Calculated properties

Calculations on LiV2N3 [P63/mcm] with r2SCAN yield a mass per unit volume of 5.04 g/cc, a signed distance to the hull of all other phases (positive above) of 19 meV/atom, a cohesive energy of 5.34 eV atom⁻¹ and a DOS(EF) of 0.24 per eV per atom.
Calculations on Y2IrO6 [P212121] with r2SCAN yield a mass per unit volume of 6.40 g/cc, a signed distance to the hull of all other phases (positive above) of 5 meV/atom and a cohesive energy of 6.09 eV atom⁻¹.
With r2SCAN+U, we obtain for FeO [C2/c] a mass per unit volume of 5.80 g/cc and a signed distance to the hull of all other phases (positive above) of 18 meV/atom. As measured, FeO (wüstite, Fm-3m) has a density of 5.7 g/cm³.
With r2SCAN+rVV10, we obtain for Ag2BeSnS4 [I-42m] a mass per unit volume of 4.70 g/cc, a signed distance to the hull of all other phases (positive above) of 51 meV/atom and a cohesive energy of 3.76 eV atom⁻¹.
Calculations on Ti6Ga2C [P4/mmm] with r2SCAN yield a mass per unit volume of 5.34 g/cc, a signed distance to the hull of all other phases (positive above) of 36 meV/atom, a cohesive energy of 5.14 eV atom⁻¹ and a DOS(EF) of 0.70 per eV per atom.
Calculations on RbTe4 [Pbcm] with r2SCAN+rVV10 yield a mass per unit volume of 4.90 g/cc, a signed distance to the hull of all other phases (positive above) of 47 meV/atom and a cohesive energy of 2.57 eV atom⁻¹.
Calculations on CaAg2Te2 [P-3m1] with r2SCAN yield a mass per unit volume of 6.15 g/cc, a signed distance to the hull of all other phases (positive above) of 16 meV/atom and a cohesive energy of 3.29 eV atom⁻¹.
With r2SCAN, we obtain for Y3SiS2 [Immm] a mass per unit volume of 4.39 g/cc, a signed distance to the hull of all other phases (positive above) of -8 meV/atom, a cohesive energy of 5.70 eV atom⁻¹ and a DOS(EF) of 0.26 per eV per atom.
With r2SCAN+rVV10, we obtain for ordered Sr0.75Ca0.25S [Cmmm] a mass per unit volume of 3.42 g/cc, a signed distance to the hull of all other phases (positive above) of 14 meV/atom and a cohesive energy of 5.02 eV atom⁻¹.
Calculations on PtC8S4F12 [P21/c] with r2SCAN+D4 yield a mass per unit volume of 2.97 g/cc and a signed distance to the hull of all other phases (positive above) of 162 meV/atom.
With r2SCAN+rVV10, we obtain for AgInTeSe [Cc] a mass per unit volume of 5.86 g/cc, a signed distance to the hull of all other phases (positive above) of 7 meV/atom and a cohesive energy of 3.16 eV atom⁻¹.
Calculations on cubic quadruple perovskite SrMn7O12 with r2SCAN+U yield a mass per unit volume of 5.39 g/cc, a signed distance to the hull of all other phases (positive above) of -12 meV/atom and a DOS(EF) of 0.12 per eV per atom.
With r2SCAN+rVV10, we obtain for CdZnTe2 [I-42d] a mass per unit volume of 5.77 g/cc, a signed distance to the hull of all other phases (positive above) of 4 meV/atom and a cohesive energy of 2.53 eV atom⁻¹.
With r2SCAN+rVV10, we obtain for KAg2Te2 [I4/mmm] a mass per unit volume of 5.90 g/cc, a signed distance to the hull of all other phases (positive above) of 31 meV/atom, a cohesive energy of 2.92 eV atom⁻¹ and a DOS(EF) of 0.40 per eV per atom.
Calculations on Sc3CrC4 [Immm] (no spin) with r2SCAN yield a mass per unit volume of 4.32 g/cc, a cohesive energy of 6.21 eV atom⁻¹ and a DOS(EF) of 0.628 per eV per atom.
With r2SCAN, we obtain for CaGa2Ge2 [P-3m1] a mass per unit volume of 4.99 g/cc, a signed distance to the hull of all other phases (positive above) of 35 meV/atom, a cohesive energy of 3.48 eV atom⁻¹ and a DOS(EF) of 0.15 per eV per atom.